Computed values

[OFR2] Al2W2O7 [C2/m]: calculated band gap = 0.00 eV
[HSE] Ba5Bi4 [Cmce, orthorhombic], under 2 GPa: calculated band gap = 0.43 eV
[HSE] wurtzite CdSe [P6_3mc, hexagonal], -2.4% axial strain in the [1-100] direction: calculated band gap = 1.47 eV; vs experiment: unstrained CdSe (α, P63mc): band gap = 1.74 eV (298 K)
[r²SCAN] CaGaAsO [P6_3mc, hexagonal]: calculated band gap = 2.10 eV